Calculated properties

| crystal | case | method | remark | result |
|---|---|---|---|---|
| wurtzite GaN | Nb replacing Ga, charge 0, spin 1, about C3v symmetry, nucleus: Ga with 4 N at 1.94 to 1.97 Å, 3.09 Å from the atom with the most spin, mean of 3 alike | DD-PBE0 on HSE06 geometries | - | quadrupole coupling eQVzz/h of ⁶⁹Ga -5.96 MHz; net spin on the atom (in its Voronoi cell) 0.015 electrons |
| monoclinic Ga2O3 | C replacing O, charge -1, spin 1/2, on the O site with 3 Ga at a mean 1.87 Å, about Cs symmetry, nucleus: Ga with 4 O at 1.84 to 1.85 Å, 3.36 Å from the atom with the most spin, mean of 2 alike | r²SCAN on HSE06 geometries | the sign means little, as η is near 1 | quadrupole coupling eQVzz/h of ⁶⁹Ga -12.1 MHz |